With r²SCAN+U+rVV10 shifted to the HSE06 gap, we obtain for TlMgMnCl6 (space group No. 147) a refractive index at long wavelengths of 2.03, an electronic permittivity of 4.12, a refractive index at 589 nm of 2.00, a birefringence at long wavelengths of 0.069, a birefringence at 589 nm of 0.832 and an onset of direct absorption at 1 per μm of 1.77 eV. With r²SCAN+rVV10 shifted to the HSE06 gap, we obtain for C8H7CoN3OS2 (space group P-1) a refractive index at long wavelengths of 1.83, an electronic permittivity of 3.34, a refractive index at 589 nm of 1.88, a birefringence at long wavelengths of 0.325, a birefringence at 589 nm of 0.363 and a Abbe number of 23.